Calculated properties

fluorinated monoclinic ZrO2(-111), with 18.0 F per nm², reaction Zr(OCH3)* + 3 F* → Zr vacancy + ZrF3(OCH3)(g) at a top Zr atom (originally bonded to already come out onto the surface, 6.4 Å from its site, and has 6 F), in a rebuilt form of the surface, 1.33 nm² cell by rev-vdW-DF2//r2SCAN+rVV10 (remark: not checked against measurements; includes a rearrangement of the surface; the surface has many rebuilt forms, and lower ones may exist; the surface is metastable, as it has a lower form) => etch product desorption energy 1.89 eV
electron-induced cleavage of a free P(SH)2 molecule into neutral P(SH), the SH⁺ fragment ion and 2 outgoing electrons by ωB97M-V//ωB97X-D3(BJ) (remark: not checked against measurements; a ground state's spin is unsure) => reaction threshold energy from thermochemistry at 0 K 13.19 eV
polar orthorhombic (Pca21) HfO2 with 75% Zr on the cation sites, the dopants filling adjacent cation planes in turn, normal to the b axis, stress-free Zr24Hf8O64 supercell, uniform polarization switching with interchange of the polar and nonpolar layers by r2SCAN+rVV10 (remark: another path to the same state is lower) => transition-state cell volume normalized per cation site 36.08 Å3, theoretical bandgap energy (at the transition state) 5.18 eV
m-HfO2 (space group P21/c) with uncompensated oxygen vacancies at 3.12% of oxygen sites, Hf32O62 periodic cell, no epitaxial constraint, relaxed lattice by LDA (remark: not checked against measurements) => direction-averaged clamped-strain static permittivity 17.9, average high-frequency dielectric constant ε∞ 5.57, smallest principal component of the clamped static dielectric tensor 14.5, intermediate principal static dielectric constant (strain-clamped) 18.7, highest principal component of the static clamped-strain permittivity 20.6
gas-phase ion-pair formation e⁻ + Si(nPr)(OMe) → Si(nPr)⁺ + OCH3⁻ + e⁻ by ωB97M-V//ωB97X-D3(BJ) (remark: not checked against measurements) => reaction threshold energy from thermochemistry at 0 K 9.68 eV
Co(cyclo[CCHCHCHCH])(CO)2 adsorbed on Al/Co-terminated CoAl(110) by rev-vdW-DF2 => longest carbon-carbon bond length in the adsorbate 1.46 Å, adsorbate C–H bond length 1.19 Å, adsorbate C–O bond length 1.19 Å
amorphous mixed oxide of indium, gallium and zinc in the atomic proportions 4:2:3, O atom (bonded to 1 In, 1 Ga and 1 Zn; 3.36 Å from the defect) at an O vacancy holding one H (charge +1; as H on metal; the missing O was bonded to 2 In and 2 Zn; nearest metals In at 2.0 Å, Zn at 2.2 Å, In at 2.3 Å, Zn at 2.6 Å and In at 3.4 Å) by HSE06 on r2SCAN geometries (remark: such values missed their lab check; a learned potential made the glass) => ¹⁷O quadrupolar coupling constant C_Q 4.37 MHz
α-cristobalite SiO2(101) surface with 4.9 single silanol groups per nm², band of the symmetric Si-O stretch of O bonded to two Si (mixed with the skeletal bend at Si bonded to C and three O; motion of the slab's own bonds; one mode per cell) at the reacting site after the step O-H* + Si(nPr)(OMe)3 → O-Si(nPr)(OMe)2* + MeOH, 1.6 nm² supercell by PBEsol (remark: such values missed their lab check in r2SCAN+rVV10; the product may have lower forms; less sure, as it couples to atoms that were held) => harm. freq. 737 cm-1